DFT results

[r²SCAN] Cu in the Σ = 5 (210) symmetric tilt boundary of fcc Ir, tilt axis [001], areal solute density 1.21 atoms/nm² (remark: this method missed its lab check): strongest-binding-site segregation energy, relative to the most stable site in bulk Ir (negative if bound) = -0.21 eV